Computed values

compound  space group  case  method  remark  result
ZrAg2Ga  Fm-3m  -  HSEsol  -  DOS within ~0.2 eV of EF 0.272 states/eV per atom; average band velocity magnitude at EF 8.652 10⁵ m/s
tetragonal LaMnTiSn₂ intermetallic  I-4m2  -  r2SCAN  doubtful  DOS within ~0.2 eV of EF 0.735 states/eV per atom; spin polarisation in the vicinity of the Fermi level -25.99 %; maximum spin magnetic moment on a single atom 3.870 μB
cubic Y₂AuMg intermetallic  Fm-3m  +1% biaxial strain in the (111) plane  mBEEF  -  DOS within ~0.2 eV of EF 0.715 states/eV per atom; average band velocity magnitude at EF 4.040 10⁵ m/s; E_strain 1.812 meV atom⁻¹; average in-plane stress (σxx + σyy)/2 (tensile > 0) 1.211 GPa
tetragonal CoPtCu₂Al₄ intermetallic  P4mm  -  r2SCAN  doubtful: it relaxed to a cell whose proportions differ from the given one's by over 8%  DOS within ~0.2 eV of EF 0.245 states/eV per atom; spin polarisation in the vicinity of the Fermi level 14.45 %; Hill shear modulus 60.45 GPa; E_Hill 160.9 GPa; elastic constant C11 184.9 GPa; elastic constant C12 149.4 GPa
trigonal Sc₂Au₄Cd₃ intermetallic  P-3m1  -  LDA  -  DOS within ~0.2 eV of EF 0.526 states/eV per atom
rhombohedral BiVAs₂ (bismuth vanadium arsenide)  R3m  -  HSE06  -  DOS within ~0.2 eV of EF 0.602 states/eV per atom; average band velocity magnitude at EF 4.753 10⁵ m/s
trigonal InBP₂  P3m1  -0.75% biaxial strain in the (0001) plane  PBEsol  -  DOS within ~0.2 eV of EF 0.182 states/eV per atom; E_strain 1.199 meV atom⁻¹; average in-plane stress (σxx + σyy)/2 (tensile > 0) -1.260 GPa
rocksalt gallium telluride  -  +0.75% uniaxial strain along [001]  vdW-DF-cx  -  DOS within ~0.2 eV of EF 0.420 states/eV per atom; average band velocity magnitude at EF 10.89 10⁵ m/s; E_strain 0.315 meV atom⁻¹; uniaxial stress (+ tensile, − compressive) 0.416 GPa
YZrN2  P4/mmm  -  LDA  -  DOS within ~0.2 eV of EF 0.223 states/eV per atom; average band velocity magnitude at EF 8.926 10⁵ m/s
orthorhombic Ca₂Pt₂Al intermetallic  Immm  -1.5% uniaxial strain along [001]  r2SCAN  -  DOS within ~0.2 eV of EF 0.381 states/eV per atom; E_strain 1.418 meV atom⁻¹; uniaxial stress (+ tensile, − compressive) -1.403 GPa
cubic AgMnF₃ (silver manganese fluoride)  Pm-3m  on the lattice of AgZnF3  r2SCAN  -  DOS within ~0.2 eV of EF 0.181 states/eV per atom; spin polarisation in the vicinity of the Fermi level 73.88 %; maximum spin magnetic moment on a single atom 4.475 μB
Mn2CoMg  F-43m  -  BEEF-vdW  doubtful  DOS within ~0.2 eV of EF 0.941 states/eV per atom; average band velocity magnitude at EF 1.718 10⁵ m/s; spin polarisation in the vicinity of the Fermi level 82.08 %; maximum spin magnetic moment on a single atom 3.118 μB
tetragonal Ti₂RuGe₂ (titanium ruthenium germanide)  P4/mbm  -  PBEsol  -  DOS within ~0.2 eV of EF 0.642 states/eV per atom; Hill shear modulus 92.44 GPa; E_Hill 235.0 GPa; elastic constant C11 300.5 GPa; elastic constant C12 151.9 GPa; elastic constant C13 115.4 GPa
tetragonal ScTiPd₆ intermetallic  P4/mmm  +2% biaxial strain in the (001) plane  PBEsol+SOC  doubtful  DOS within ~0.2 eV of EF 0.476 states/eV per atom
tetragonal ZrAgGe₂ (zirconium silver germanide)  P4/nmm  -  WC  -  DOS within ~0.2 eV of EF 0.430 states/eV per atom
cubic Ba₂IrC₆ (barium iridium carbide)  Fm-3m  -  MS-PBEl  -  DOS within ~0.2 eV of EF 0.902 states/eV per atom